Calculated properties

Calculations on hexagonal Ba₃Mn₂O₃S₄ (P6₃) with CHGNet 0.3.0 (machine-learned potential) yield an elastic stiffness constant C44 of 13.06 GPa, a Poisson's ratio from the Hill-averaged bulk and shear moduli of 0.369, a longitudinal sound speed in the polycrystalline material of 3.557 km s⁻¹, a shear sound speed (polycrystalline) of 1.621 km s⁻¹ and a Debye temperature from elastic constants of 192.4 K.
With PET-OMat-S (machine-learned potential), we obtain for tetragonal Mg₂Pt₉Ir (P4/mmm) an elastic stiffness constant C44 of 91.62 GPa, a Poisson's ratio from the Hill-averaged bulk and shear moduli of 0.333, a longitudinal sound speed in the polycrystalline material of 4.123 km s⁻¹, a shear sound speed (polycrystalline) of 2.064 km s⁻¹ and a Debye temperature from elastic constants of 276.8 K.
Calculations on trigonal RbNaRhF₆ (P312) with SevenNet-0 (machine-learned potential) yield an elastic stiffness constant C44 of 8.82 GPa, a Poisson's ratio from the Hill-averaged bulk and shear moduli of 0.323, a longitudinal sound speed in the polycrystalline material of 3.099 km s⁻¹, a shear sound speed (polycrystalline) of 1.583 km s⁻¹ and a Debye temperature from elastic constants of 197.9 K.
With MACE-MPA-0 (machine-learned potential), we obtain for Sc2InS (R3m) an elastic stiffness constant C44 of 45.33 GPa, a Poisson's ratio from the Hill-averaged bulk and shear moduli of 0.265, a longitudinal sound speed in the polycrystalline material of 5.000 km s⁻¹, a shear sound speed (polycrystalline) of 2.827 km s⁻¹ and a Debye temperature from elastic constants of 338.6 K.
With SevenNet-0 (machine-learned potential), we obtain for Ti2GeSiO8 (I-4) an elastic stiffness constant C44 of 27.06 GPa, a Poisson's ratio from the Hill-averaged bulk and shear moduli of 0.387, a longitudinal sound speed in the polycrystalline material of 7.447 km s⁻¹, a shear sound speed (polycrystalline) of 3.203 km s⁻¹ and a Debye temperature from elastic constants of 509.7 K.
With r²SCAN, we obtain for cubic ScIr₂Cd (Fm-3m) an elastic stiffness constant C44 of 104.3 GPa, a Poisson's ratio from the Hill-averaged bulk and shear moduli of 0.335, a longitudinal sound speed in the polycrystalline material of 4.483 km s⁻¹, a shear sound speed (polycrystalline) of 2.232 km s⁻¹ and a Debye temperature from elastic constants of 292.1 K.
Calculations on In4AlPSb4 (R3m) with PET-OMat-S (machine-learned potential) yield an elastic stiffness constant C44 of 17.93 GPa, a Poisson's ratio from the Hill-averaged bulk and shear moduli of 0.297, a Vickers hardness H_V from an empirical formula of 2.920 GPa, a longitudinal sound speed in the polycrystalline material of 3.651 km s⁻¹, a shear sound speed (polycrystalline) of 1.960 km s⁻¹ and a Debye temperature from elastic constants of 202.9 K.
Calculations on rhombohedral CaAu₄P₂ (R-3m) with PET-MAD-S 1.6 (machine-learned potential) yield an elastic stiffness constant C44 of 15.31 GPa, a Poisson's ratio from the Hill-averaged bulk and shear moduli of 0.391, a longitudinal sound speed in the polycrystalline material of 3.136 km s⁻¹, a shear sound speed (polycrystalline) of 1.326 km s⁻¹ and a Debye temperature from elastic constants of 167.1 K.
With SevenNet-l3i5 (machine-learned potential), we obtain for tetragonal In₂CS (I-42d) an elastic stiffness constant C44 of 48.99 GPa, a Poisson's ratio from the Hill-averaged bulk and shear moduli of 0.317, a longitudinal sound speed in the polycrystalline material of 4.893 km s⁻¹, a shear sound speed (polycrystalline) of 2.532 km s⁻¹ and a Debye temperature from elastic constants of 305.1 K.
Calculations on Mg3HfAu4 (P4/mmm) with MACE-MPA-0 (machine-learned potential) yield an elastic stiffness constant C44 of 50.78 GPa and a Poisson's ratio from the Hill-averaged bulk and shear moduli of 0.322.
Calculations on cubic BeHg₃S₄ (P-43m) with GGA-PBEsol yield an elastic stiffness constant C44 of 32.30 GPa, a Poisson's ratio from the Hill-averaged bulk and shear moduli of 0.348, a longitudinal sound speed in the polycrystalline material of 3.763 km s⁻¹, a shear sound speed (polycrystalline) of 1.816 km s⁻¹ and a Debye temperature from elastic constants of 216.8 K.
Calculations on hexagonal Hf₄Ni₃ (P6/mmm) (on the lattice of Ta4Ni3) with MACE-MPA-0 (machine-learned potential) yield an elastic stiffness constant C44 of 38.22 GPa, a Poisson's ratio from the Hill-averaged bulk and shear moduli of 0.365, a longitudinal sound speed in the polycrystalline material of 4.691 km s⁻¹, a shear sound speed (polycrystalline) of 2.161 km s⁻¹ and a Debye temperature from elastic constants of 294.7 K.
Calculations on tetragonal CePt₂Al₂ (P4/nmm) with SevenNet-0 (machine-learned potential) yield an elastic stiffness constant C44 of 17.60 GPa, a Poisson's ratio from the Hill-averaged bulk and shear moduli of 0.439, a longitudinal sound speed in the polycrystalline material of 3.646 km s⁻¹, a shear sound speed (polycrystalline) of 1.203 km s⁻¹ and a Debye temperature from elastic constants of 152.7 K.
Calculations on tetragonal MgTlAlTe₄ (I-4) with LDA yield an elastic stiffness constant C44 of 20.84 GPa, a Poisson's ratio from the Hill-averaged bulk and shear moduli of 0.298, a longitudinal sound speed in the polycrystalline material of 3.103 km s⁻¹, a shear sound speed (polycrystalline) of 1.664 km s⁻¹ and a Debye temperature from elastic constants of 173.6 K.
With PET-OMat-S (machine-learned potential), we obtain for rhombohedral ScB₆As₇ (R3) (on the lattice of AlB6As7) an elastic stiffness constant C44 of 54.57 GPa, a Poisson's ratio from the Hill-averaged bulk and shear moduli of 0.304, a longitudinal sound speed in the polycrystalline material of 6.276 km s⁻¹, a shear sound speed (polycrystalline) of 3.330 km s⁻¹ and a Debye temperature from elastic constants of 447.2 K.
With MACE-MPA-0 (machine-learned potential), we obtain for hexagonal InCuSc₂O₄ (P-6m2) an elastic stiffness constant C44 of 24.29 GPa, a Poisson's ratio from the Hill-averaged bulk and shear moduli of 0.323, a longitudinal sound speed in the polycrystalline material of 6.375 km s⁻¹, a shear sound speed (polycrystalline) of 3.260 km s⁻¹ and a Debye temperature from elastic constants of 453.0 K.
With PET-OMat-S (machine-learned potential), we obtain for rhombohedral ordered Hg₀.₅Zn₀.₅Se₀.₅Te₀.₅ (R3m) an elastic stiffness constant C44 of 15.86 GPa, a Poisson's ratio from the Hill-averaged bulk and shear moduli of 0.312, a longitudinal sound speed in the polycrystalline material of 3.154 km s⁻¹, a shear sound speed (polycrystalline) of 1.649 km s⁻¹ and a Debye temperature from elastic constants of 176.6 K.
With GGA-PBEsol, we obtain for LiCrSe2 (R-3m) an elastic stiffness constant C44 of 27.17 GPa, a max. atomic spin moment m_s of 2.953 μ_B, a Poisson's ratio from the Hill-averaged bulk and shear moduli of 0.251, a longitudinal sound speed in the polycrystalline material of 4.448 km s⁻¹, a shear sound speed (polycrystalline) of 2.563 km s⁻¹ and a Debye temperature from elastic constants of 324.2 K.
Calculations on Mg4Cd4S7Se (P3m1) with PET-OMat-S+D3(BJ) (machine-learned potential) yield an elastic stiffness constant C44 of 14.45 GPa, a Poisson's ratio from the Hill-averaged bulk and shear moduli of 0.369, a longitudinal sound speed in the polycrystalline material of 4.647 km s⁻¹, a shear sound speed (polycrystalline) of 2.117 km s⁻¹ and a Debye temperature from elastic constants of 245.7 K.
With EAM (force field), we obtain for tetragonal Co₃Cu₅ (P4/mmm) an elastic stiffness constant C44 of 86.74 GPa, a Poisson's ratio from the Hill-averaged bulk and shear moduli of 0.309, a longitudinal sound speed in the polycrystalline material of 4.857 km s⁻¹, a shear sound speed (polycrystalline) of 2.553 km s⁻¹ and a Debye temperature from elastic constants of 375.9 K.
With PET-OMat-S (machine-learned potential), we obtain for tetragonal ordered NbW₀.₅Mo₀.₅ (P4/mmm) an elastic stiffness constant C44 of 41.44 GPa, a Poisson's ratio from the Hill-averaged bulk and shear moduli of 0.382, a longitudinal sound speed in the polycrystalline material of 5.097 km s⁻¹, a shear sound speed (polycrystalline) of 2.230 km s⁻¹ and a Debye temperature from elastic constants of 291.4 K.
Calculations on rhombohedral In₂Ni₃As (R-3m) with PET-OMat-S (machine-learned potential) yield an elastic stiffness constant C44 of 12.77 GPa, a Poisson's ratio from the Hill-averaged bulk and shear moduli of 0.423, a longitudinal sound speed in the polycrystalline material of 3.961 km s⁻¹, a shear sound speed (polycrystalline) of 1.448 km s⁻¹ and a Debye temperature from elastic constants of 197.8 K.
With EAM (force field), we obtain for rhombohedral FePt₃ (R-3m) an elastic stiffness constant C44 of 58.57 GPa, a Poisson's ratio from the Hill-averaged bulk and shear moduli of 0.376, a longitudinal sound speed in the polycrystalline material of 4.177 km s⁻¹, a shear sound speed (polycrystalline) of 1.863 km s⁻¹ and a Debye temperature from elastic constants of 260.2 K.
With CHGNet 0.3.0 (machine-learned potential), we obtain for tetragonal TiCo₃ (I4/mmm) an elastic stiffness constant C44 of 58.81 GPa and a Poisson's ratio from the Hill-averaged bulk and shear moduli of 0.396.
With MACE-MPA-0 (machine-learned potential), we obtain for tetragonal Fe₃Au₂ (P4/mmm) an elastic stiffness constant C44 of 80.50 GPa, a Poisson's ratio from the Hill-averaged bulk and shear moduli of 0.343, a longitudinal sound speed in the polycrystalline material of 4.080 km s⁻¹, a shear sound speed (polycrystalline) of 1.995 km s⁻¹ and a Debye temperature from elastic constants of 273.2 K.
With PET-OMAD-S (machine-learned potential), we obtain for tetragonal Nb₂Rh₂InSb (I-42d) an elastic stiffness constant C44 of 64.40 GPa, a Poisson's ratio from the Hill-averaged bulk and shear moduli of 0.313, a longitudinal sound speed in the polycrystalline material of 5.159 km s⁻¹, a shear sound speed (polycrystalline) of 2.692 km s⁻¹ and a Debye temperature from elastic constants of 335.3 K.
Calculations on InTaNi2 (P4/mmm) with PET-OMat-S (machine-learned potential) yield an elastic stiffness constant C44 of 40.77 GPa, a Poisson's ratio from the Hill-averaged bulk and shear moduli of 0.339, a longitudinal sound speed in the polycrystalline material of 4.348 km s⁻¹, a shear sound speed (polycrystalline) of 2.147 km s⁻¹ and a Debye temperature from elastic constants of 288.3 K.
With PET-OMat-S (machine-learned potential), we obtain for hexagonal TiMoP₂ (P6₃/mmc) an elastic stiffness constant C44 of 170.8 GPa, a Poisson's ratio from the Hill-averaged bulk and shear moduli of 0.224, a longitudinal sound speed in the polycrystalline material of 7.380 km s⁻¹, a shear sound speed (polycrystalline) of 4.402 km s⁻¹ and a Debye temperature from elastic constants of 591.2 K.
Calculations on Ca5Bi2O2 (P4/mmm) with SevenNet-0 (machine-learned potential) yield an elastic stiffness constant C44 of 24.68 GPa, a Poisson's ratio from the Hill-averaged bulk and shear moduli of 0.293, a longitudinal sound speed in the polycrystalline material of 4.061 km s⁻¹, a shear sound speed (polycrystalline) of 2.198 km s⁻¹ and a Debye temperature from elastic constants of 250.3 K.
Calculations on Mo6AlSi (P4/mmm) with PET-OMat-S (machine-learned potential) (remark: doubtful: the cell is unstable against strain in DFT) yield an elastic stiffness constant C44 of 48.15 GPa and a Poisson's ratio from the Hill-averaged bulk and shear moduli of 0.430.
With LDA, we obtain for trigonal VTe₂ (P-3m1) (remark: doubtful: the cell is unstable against strain in DFT) an elastic stiffness constant C44 of 21.57 GPa and a Poisson's ratio from the Hill-averaged bulk and shear moduli of 0.231.
Calculations on hexagonal IrCo₆Pt (P-6m2) with MACE-MPA-0 (machine-learned potential) yield an elastic stiffness constant C44 of 90.46 GPa, a Poisson's ratio from the Hill-averaged bulk and shear moduli of 0.294, a longitudinal sound speed in the polycrystalline material of 5.351 km s⁻¹, a shear sound speed (polycrystalline) of 2.891 km s⁻¹ and a Debye temperature from elastic constants of 419.3 K.